Simulation summary

DFT (r2SCAN) predicts that tetragonal K2CdTiO4 (I-4, no. 82) has a frequency of the lowest Γ-point optical mode (negative values denote imaginary frequencies) of 74.94 cm^-1, a mean clamped-ion dielectric constant of 3.138, an isotropically averaged refractive index n(λ → ∞) of 1.772 and a ne − no of -0.040.
DFT (LDA) gives CaMg2Au2 (I4/mmm) a frequency of the lowest Γ-point optical mode (negative values denote imaginary frequencies) of 73.81 cm^-1.
DFT (LDA) gives SrAgO2 (P4/mmm) a frequency of the lowest Γ-point optical mode (negative values denote imaginary frequencies) of 97.69 cm^-1.
DFT (r2SCAN) gives trigonal HgCd3Se3Te (P3m1, no. 156) (with the lattice vectors of HgZn3Se3Te) a frequency of the lowest Γ-point optical mode (negative values denote imaginary frequencies) of -27.41 cm^-1.
DFT (PBEsol) predicts that cubic Ra2LaMoO6 (Fm-3m, no. 225) (under biaxial strain of -1.5% in the (001) plane, other dimensions fixed) has a frequency of the lowest Γ-point optical mode (negative values denote imaginary frequencies) of -78.47 cm^-1.
DFT (PBEsol) predicts that tetragonal Ba2Lu2O5 (P4/mmm, no. 123) (at a pressure of 12 GPa) has a frequency of the lowest Γ-point optical mode (negative values denote imaginary frequencies) of 62.55 cm^-1, a mean clamped-ion dielectric constant of 4.676, an isotropically averaged refractive index n(λ → ∞) of 2.162 and a ne − no of 0.057.
GAM predicts that monoclinic Pb3SnTe4 (C2/m, no. 12) has a frequency of the lowest Γ-point optical mode (negative values denote imaginary frequencies) of -58.20 cm^-1.
DFT (r2SCAN) gives tetragonal Ge5Sn3 (P-4m2, no. 115) a frequency of the lowest Γ-point optical mode (negative values denote imaginary frequencies) of 39.99 cm^-1, an average lattice thermal conductivity at 300 K of 14.56 W/mK, a phonon thermal conductivity perpendicular to the c-axis at 300 K of 16.53 W/mK and an isotropic average of the lattice thermal conductivity tensor at 300 K in the absence of isotopic disorder of 15.53 W/mK.